freestanding (100)-oriented ZrO2 thin film 6 cation layers thick, cut from the ferroelectric orthorhombic Pca2_1 phase, polar axis: c, adsorbed NH3: 2 per face, cell area: 26 Å²; one-shot HSE06 on r2SCAN+rVV10 orbitals and geometries (remark: not checked against measurements; the lowest empty level may be a vacuum state; sensitive to the arrangement of H; the k-mesh can miss a band edge); mean of the top- and bottom-surface EAs 0.61 eV; calculated energy band gap (counting any surface states) 4.6 eV
a free-standing (111) film of 5 cation layers cut from polar orthorhombic (Pca21) HfO2, polar axis c, with 2 H2O taken up on each face per 45 Å² cell; r2SCAN+rVV10 (remark: not checked against measurements; sensitive to the arrangement of H; the k-mesh can miss a band edge); electron affinity of the P+ face measured from the bulk EC 1.44 eV; electron affinity from the bulk CBM at the negative polar surface 3.08 eV
freestanding (001)-oriented Hf0.5Zr0.5O2 thin film 6 cation layers thick, cut from the ferroelectric orthorhombic Pca2_1 phase, polar axis c, Hf and Zr in alternate planes, at +3% biaxial strain, with 1 × (OH⁻ added on the positive face and H⁺ added on the negative face) per 28 Å² cell; r2SCAN+rVV10 (remark: not checked against measurements; sensitive to the arrangement of H; the k-mesh can miss a band edge); electron affinity of the P+ face measured from the bulk EC 2.36 eV; electron affinity from the bulk CBM at the negative polar surface 1.65 eV
a free-standing (101) film of 6 cation layers cut from rutile (P42/mnm) TiO2, 2×1 cell, with 1 × (O replaced by 2 F) on each face per 50 Å² cell; one-shot HSE06 on r2SCAN+rVV10 orbitals and geometries (remark: not checked against measurements; one-shot gaps come out too wide in this compound; the k-mesh can miss a band edge); mean of the top- and bottom-surface EAs 4.42 eV; calculated energy band gap (counting any surface states) 4.0 eV
unsupported ultrathin film of rutile-phase GeO2 (P42/mnm) consisting of 4 cation planes parallel to (110), (2×1) surface cell of 36 Å², 1 H2O adsorbed per side; one-shot HSE06 on r2SCAN+rVV10 orbitals and geometries (remark: not checked against measurements; sensitive to the arrangement of H; the k-mesh can miss a band edge); average bulk-based EA of the two surfaces 4.59 eV
unsupported w-AlN(10-10) film (P6_3mc, 5 cation layers), uncovered surfaces; r2SCAN+rVV10 (remark: not checked against measurements; the k-mesh can miss a band edge); average bulk-based EA of the two surfaces 1.49 eV